First-principles data

| Crystal | Space group | System | Theory | Computed largest energy gap near the Fermi level [eV] | Computed E_LUMO − E_HOMO [eV] | experimental value |
|---|---|---|---|---|---|---|
| Rb2TeN2 | C2/c, #15 | - | HSE06 | 2.730 | 2.730 | - |
| stannite Cu2CdGeSe4 | I-42m | Pb substituting for Ge, 1 in 8 | HSE06 | 0.643 | 0.643 | undoped Cu2CdGeSe4 (α, stannite type, I-42m): band gap 1.2 eV |
| LN-type TiZnO3 | - | - | HSE06 | 4.485 | 4.485 | TiZnO3 (R-3): band gap 3.06 eV |
| HgCd2Mg3Te6 | Cm, #8 | - | M06-2X | 4.220 | 4.220 | - |